r2SCAN+rVV10 gives isolated Zr atom on defective free-standing ML 1T-SnS2 (one V_S, upper S sublayer) (at the saddle point for penetration through the sheet) (remark: the highest hop lies on one face, not in the crossing) a height above the sheet's mid-plane of 2.11 Å, a Bader charge of Zr of 1.61 e, a Hirshfeld moment of Zr of 0.00 μB, a net spin moment of 0 μB, a shortest Zr-S distance of 2.43 Å and a shortest Zr-Sn distance of 2.79 Å.
r2SCAN+rVV10 predicts that Co single atom + V_S(top) in free-standing GaS monolayer (adsorbed from above) (remark: this method missed its lab check) has a height above the sheet's mid-plane of 2.38 Å.
rev-vdW-DF2 predicts that one V atom on free-standing monolayer 1H-TaS2 with one S vacancy in the upper face (where it lands from below) (remark: the same calculation in r2SCAN+rVV10 missed its lab check) has a height above the sheet's mid-plane of -2.05 Å.
r2SCAN+rVV10 predicts that one W adatom on defective free-standing monolayer 1T-PtSe2 (one Pt vacancy) (landing site for approach from below) (remark: this method missed its lab check; the atom pulls one of the sheet's from its place) has a height above the sheet's mid-plane of 0.10 Å.
r2SCAN+rVV10 gives one Sn adatom on defective free-standing monolayer 1T-PtSe2 (one Pt vacancy) (at the saddle point for penetration through the sheet) a height above the sheet's mid-plane of -1.48 Å, a Bader charge of Sn of 0.85 e, a Hirshfeld moment of Sn of 0.08 μB, a net spin moment of 2 μB, a shortest Sn-Pt distance of 2.63 Å and a shortest Sn-Se distance of 2.71 Å.
r2SCAN+rVV10 predicts that individual Ta atom on a free-standing 1H-MoS2 monolayer in which O occupies one S site of the upper S plane (adsorbed from above) (remark: this method missed its lab check) has a height above the sheet's mid-plane of 2.11 Å.
rev-vdW-DF2 predicts that Mg adatom on a free-standing 1H-TaS2 monolayer containing a single top-layer S vacancy (at the saddle point for penetration through the sheet) has a height above the sheet's mid-plane of 0.04 Å, a Bader charge of Mg of 1.61 e, a Hirshfeld moment of Mg of 0.00 μB, a net spin moment of 0 μB, a shortest Mg-S distance of 2.33 Å and a shortest Mg-Ta distance of 3.04 Å.
r2SCAN+rVV10 predicts that isolated Ir atom on defective free-standing ML 1T-SnS2 (one V_S, upper S sublayer) (at the preferred binding site) has a height above the sheet's mid-plane of -0.78 Å, a Bader charge of Ir of -0.17 e, a Hirshfeld moment of Ir of 0.30 μB, a net spin moment of 1 μB, a shortest Ir-S distance of 2.35 Å and a shortest Ir-Sn distance of 2.52 Å.
rev-vdW-DF2 gives one Al atom on free-standing monolayer 1H-TaS2 with O in place of one S of the upper face (at the transition state for passing through) a height above the sheet's mid-plane of -1.06 Å, a Bader charge of Al of 2.20 e, a Hirshfeld moment of Al of 0.00 μB, a net spin moment of 0 μB, a shortest Al-O distance of 1.85 Å and a shortest Al-S distance of 2.13 Å.
r2SCAN+rVV10 gives h-BN monolayer, free-standing, with a 21.8° tilt grain boundary of 5- and 7-membered rings with like-atom B-B bonds, and one Y atom (landing site for approach from below) (remark: this method missed its lab check) a height above the sheet's mid-plane of -1.89 Å.
r2SCAN+rVV10 gives one antimony atom on a suspended hexagonal BN single layer with one nitrogen monovacancy (landing site for approach from below) (remark: this method missed its lab check) a height above the sheet's mid-plane of -1.84 Å.
r2SCAN+rVV10 predicts that Cr adatom on a free-standing 1H-MoS2 monolayer containing a single top-layer S vacancy (landing site for approach from below) (remark: this method missed its lab check) has a height above the sheet's mid-plane of -2.94 Å.
r2SCAN+rVV10 gives single Na atom on freestanding monolayer 1H-WSe2 with a V_W defect (adsorbed from above) (remark: this method missed its lab check) a height above the sheet's mid-plane of 3.57 Å.
r2SCAN+rVV10 predicts that Pd single atom + V_S(top) in free-standing GaS monolayer (adsorbed from above) (remark: this method missed its lab check) has a height above the sheet's mid-plane of 2.60 Å.
r2SCAN+rVV10 predicts that Al adatom on a free-standing 1H-MoTe2 monolayer containing a single top-layer Te vacancy (landing site for approach from below) (remark: this method missed its lab check) has a height above the sheet's mid-plane of -3.68 Å.
r2SCAN+rVV10 gives isolated Ni atom on defective free-standing ML 1T-HfSe2 (one V_Se, upper Se sublayer) (adsorbed from above) (remark: this method missed its lab check) a height above the sheet's mid-plane of 1.40 Å.
r2SCAN+rVV10 predicts that isolated In atom on defective free-standing ML 1T-SnS2 (one V_S, upper S sublayer) (at the saddle point for penetration through the sheet) has a height above the sheet's mid-plane of 0.07 Å, a Bader charge of In of 0.68 e, a Hirshfeld moment of In of 0.01 μB, a net spin moment of 1 μB, a shortest In-S distance of 2.47 Å and a shortest In-Sn distance of 2.67 Å.
r2SCAN+rVV10 predicts that one Fe atom on free-standing monolayer 1T-PtSe2 with one Se vacancy in the upper face (at the transition state for passing through) (remark: an electronic state is unsure) has a height above the sheet's mid-plane of 0.93 Å, a Bader charge of Fe of 0.96 e, a Hirshfeld moment of Fe of 3.55 μB, a net spin moment of 4 μB, a shortest Fe-Pt distance of 2.40 Å and a shortest Fe-Se distance of 2.42 Å.
r2SCAN+rVV10 gives Ga adatom on a free-standing 1H-MoSe2 monolayer containing a single top-layer Se vacancy (landing site for approach from below) (remark: this method missed its lab check) a height above the sheet's mid-plane of -3.52 Å.
r2SCAN+rVV10 predicts that one Au adatom on defective free-standing monolayer 1T-PtSe2 (one Pt vacancy) (at the saddle point for penetration through the sheet) has a height above the sheet's mid-plane of 2.87 Å, a Bader charge of Au of 0.02 e, a shortest Au-Se distance of 2.50 Å and a deformation energy of the sheet of 0.27 eV.
r2SCAN+rVV10 gives Nb adatom on a free-standing 1H-MoS2 monolayer containing a single top-layer S vacancy (at the saddle point for penetration through the sheet) a height above the sheet's mid-plane of -1.07 Å, a Bader charge of Nb of 1.34 e, a Hirshfeld moment of Nb of 0.31 μB, a net spin moment of 1 μB, a shortest Nb-S distance of 2.30 Å and a shortest Nb-Mo distance of 2.49 Å.
r2SCAN+rVV10 gives one Ru atom on free-standing monolayer 1H-MoSe2 with a vacancy of one Mo and three of its Se neighbours (cut from the upper face) (at the transition state for passing through) a height above the sheet's mid-plane of -0.13 Å, a Bader charge of Ru of 0.09 e, a Hirshfeld moment of Ru of 0.75 μB, a net spin moment of 0 μB, a shortest Ru-Se distance of 2.32 Å and a shortest Ru-Mo distance of 2.58 Å.
rev-vdW-DF2 gives Sb adatom on a free-standing 1H-TaS2 monolayer containing a single top-layer S vacancy (landing site for approach from below) (remark: the same calculation in r2SCAN+rVV10 missed its lab check) a height above the sheet's mid-plane of -3.06 Å.
r2SCAN+rVV10 gives In single atom + V_S(top) in free-standing GaS monolayer (adsorbed from above) (remark: this method missed its lab check) a height above the sheet's mid-plane of 3.78 Å.
r2SCAN+rVV10 gives isolated Hf atom on defective free-standing ML 1T-HfS2 (one V_S, upper S sublayer) (at the saddle point for penetration through the sheet) a height above the sheet's mid-plane of -1.29 Å, a Bader charge of Hf of 1.40 e, a shortest Hf-S distance of 2.33 Å, a shortest Hf-Hf distance of 2.98 Å and a deformation energy of the sheet of 4.84 eV.
r2SCAN+rVV10 gives Mo adatom on a free-standing 1H-MoSe2 monolayer containing a single top-layer Se vacancy (adsorbed from above) (remark: this method missed its lab check) a height above the sheet's mid-plane of 1.90 Å.
r2SCAN+rVV10 predicts that lone zinc atom on a free-standing one-layer 1H-WS2 membrane with a top-side S vacancy dimer (landing site for approach from below) (remark: this method missed its lab check) has a height above the sheet's mid-plane of -4.37 Å.
r2SCAN+rVV10 gives h-BN monolayer, free-standing, with a 21.8° tilt grain boundary of 5- and 7-membered rings with like-atom B-B bonds, and one Ru atom (adsorbed from above) (remark: this method missed its lab check) a height above the sheet's mid-plane of 2.13 Å.
r2SCAN+rVV10 predicts that Ni adatom on a free-standing 1H-WSe2 monolayer containing a single top-layer Se vacancy (at the saddle point for penetration through the sheet) (remark: the path crosses beside the opening) has a height above the sheet's mid-plane of -0.01 Å, a Bader charge of Ni of -0.02 e, a Hirshfeld moment of Ni of 0.00 μB, a net spin moment of 0 μB, a shortest Ni-W distance of 2.27 Å and a shortest Ni-Se distance of 2.47 Å.
rev-vdW-DF2 predicts that Pb adatom on a free-standing 1H-NbS2 monolayer containing a single top-layer S vacancy (at the saddle point for penetration through the sheet) has a height above the sheet's mid-plane of 1.45 Å, a Bader charge of Pb of 0.81 e, a Hirshfeld moment of Pb of 0.00 μB, a net spin moment of 0 μB, a shortest Pb-S distance of 2.50 Å and a shortest Pb-Nb distance of 3.17 Å.
r2SCAN+rVV10 gives one Cu atom on substrate-free monolayer 1H-MoSe2 with a Mo-centred vacancy including three of its first-shell Se atoms (cut from the top face) (at the saddle point for penetration through the sheet) a height above the sheet's mid-plane of -0.37 Å, a Bader charge of Cu of 0.29 e, a Hirshfeld moment of Cu of 0.03 μB, a net spin moment of 1 μB, a shortest Cu-Se distance of 2.29 Å and a shortest Cu-Mo distance of 2.96 Å.
r2SCAN+rVV10 gives In adatom on a free-standing 1H-WSe2 monolayer containing a single top-layer Se vacancy (landing site for approach from below) (remark: this method missed its lab check) a height above the sheet's mid-plane of -3.90 Å.